Computed values

| Crystal | Symmetry | Functional | Remark | Energy of formation [eV/atom] |
|---|---|---|---|---|
| orthorhombic MoPtSi | Cmmm | optB88-vdW | doubtful: it includes the strain energy of another functional's geometry | -0.15 |
| tetragonal Ti4AlN4 | I4/m | r2SCAN meta-GGA | - | -1.57 |
| orthorhombic TiRuCoAl | Pmmm | BEEF-vdW | doubtful: it includes the strain energy of another functional's geometry | -0.67 |
| monoclinic Ag2HgSiSSe3 | Cm | DFT-LDA | doubtful: it includes the strain energy of another functional's geometry | -0.23 |
| orthorhombic MoWRh2Co4 | Amm2 | vdW-DF-cx | doubtful: it includes the strain energy of another functional's geometry | -0.13 |
| tetragonal In4GaN5 | I-4m2 | vdW-DF-C09 | doubtful: it includes the strain energy of another functional's geometry | -0.26 |
| monoclinic Cd3S2Se | C2/c | DFT (PBEsol) | - | -0.51 |
| orthorhombic TiNbSb | Pnma | vdW-DF3-opt1 | doubtful: it includes the strain energy of another functional's geometry | -0.35 |
| tetragonal K2SrCdSb2 | P-4m2 | MS2 | - | -0.60 |
| rhombohedral Y2Hf2Rh3 | R-3m | BEEF-vdW | - | -0.75 |
| tetragonal Mg2HgS2Te | I-4m2 | HSE06 hybrid DFT | doubtful: it includes the strain energy of another functional's geometry | -0.90 |
| trigonal MgTiN2 | P3m1 | PET-OMat-S (machine-learned potential) | - | -1.23 |
| Ni3In4Sn | P4mm | rev-vdW-DF2 | doubtful: it includes the strain energy of another functional's geometry | -0.07 |
| tetragonal MgGeSe2 | P4/mmm | DFT (PBEsol) | - | -0.75 |
| hexagonal Hf3Zr3GaBi2 | P-62m | LAK | doubtful: it includes the strain energy of another functional's geometry | -0.35 |
| Cr2GaN | R3m | OFR2 | doubtful: it includes the strain energy of another functional's geometry | -0.35 |